DFT results

The (11-20) facet of Si5C (P3m1) (7.2 Å thick) was studied in PW91, where its work function φ equals 4.91 eV.
Within MACE-MPA-0 (machine-learned potential), RuCoSi4 (C2/m) is found to have a G_Hill of 46.21 GPa, an E_VRH of 126.9 GPa, a Poisson's ratio (Voigt–Reuss–Hill average) of 0.374, a longitudinal wave velocity of the polycrystalline aggregate of 6.489 km s⁻¹, a transverse elastic wave velocity in the polycrystal of 2.915 km s⁻¹ and a θD from the mean sound velocity of 407.5 K.
The (001) facet of Pb3S2Se (Immm) (19.0 Å thick) was studied in DFT (PBEsol), where its surface energy per unit area equals 0.50 J/m².
Within DFT-LDA, the (100) facet of TiMoN (I-4m2) (8.5 Å thick) is found to have a density of states N(E) averaged over approximately EF ± 0.2 eV of 0.759 states/eV per atom.
A two-dimensional crystal of ordered Sn0.75Ge0.25SSe (P3m1) (1-layer slab) was studied in vdW-DF-C09, where its hole eff. mass (directional harmonic avg.) equals 0.718 m_0.
WMo6 (R-3) was studied in SevenNet-0 (machine-learned potential), where its heat of formation equals -0.01 eV/atom.
A two-dimensional crystal of WSSe (R3m) (1-layer slab) was studied in PBE+D3(BJ), where its cleaving energy equals 0.59 J/m².
Within DFT (PBE), a V(In)⁰ center (6-fold site) in Ni3In2S2 shandite (28-atom simulation cell) is found to have an average outward breathing displacement of the defect's nearest neighbours of 0.126 Å and a largest atomic shift in the host crystal of 0.138 Å.
The (110) facet of TiFe (Pm-3m) (8.2 Å thick) was studied in WC, where its density of states N(E) averaged over approximately EF ± 0.2 eV equals 0.994 states/eV per atom.
Within HSE06@PBE, the (11-20) facet of InAl2P2As (P3m1) (4.0 Å thick) is found to have a computed E_gap of 2.70 eV.
The (110) facet of fcc Al (5.7 Å thick) was studied in DFT (PBE), where its computed E_gap equals 0.00 eV. Experiment gives bulk Al (Fm-3m) a band gap of 0 eV (a metal, no gap).
Within r²SCAN+D3(BJ), a two-dimensional crystal of ordered InTe0.25Se0.25S0.5 (Pm) (2-layer slab) is found to have an electron band mass of 0.21 m_0.